Calculated properties

With PBEsol, we obtain for Ag2Sr3O4Cl2 [I4/mmm] a product λ⟨ω²⟩ of EPC constant and mean square phonon frequency of 372 meV² and an Allen–Dynes logarithmic average frequency of 29.4 meV.
With HSE06, we obtain for BiSm3O7 [Amm2] (remark: 4f levels left out) a calculated band-gap energy of 2.92 eV.
With vdW-DF3-opt2, we obtain for Ta2Se3S3 [Pm] a density ρ of 7.37 g cm⁻³, an energy above the lowest-energy combination of other phases of 31 meV atom⁻¹ and an electronic density of states at the Fermi level N(E_F) of 0.26 per eV per atom.
With r2SCAN+rVV10, we obtain for CsLiN6 [P21/m] a density ρ of 2.60 g cm⁻³ and a cohesive energy (E_coh) of 4.12 eV per atom.